Ba2EuReO6 (space group Fm-3m), (110) surface, 6.0 Å film by SevenNet-0 (machine-learned potential) (remark: not the ground state) → surface energy 0.63 J/m2